[PBE] La2ScLuO6 in Pm: density = 6.712 g/cm³, mean distance to the nearest neighbour = 2.185 Å, lattice constant b = 3.876 Å, lattice constant c = 6.206 Å, β of the conventional cell = 95.55 °, mean distance from the Sc site to its 7 nearest neighbours = 2.497 Å
[PBE] monoclinic Y2Sc3InP6 in Cm: density = 4.112 g/cm³, mean distance to the nearest neighbour = 2.701 Å, lattice constant a = 16.95 Å, lattice constant b = 3.879 Å, lattice constant c = 7.740 Å, β of the conventional cell = 103.2 °
[PBEsol] Fe2IrAl in P4/mmm: density = 11.14 g/cm³, mean distance to the nearest neighbour = 2.553 Å, lattice constant a = 2.659 Å, mean distance from the Ir site to its 12 nearest neighbours = 2.611 Å
[r²SCAN] In3Al4NAs6 in R3m: density = 4.659 g/cm³, mean distance to the nearest neighbour = 2.416 Å, lattice constant a = 4.028 Å, lattice constant c = 69.72 Å, mean distance from the In site to its first shell of neighbours = 2.530 Å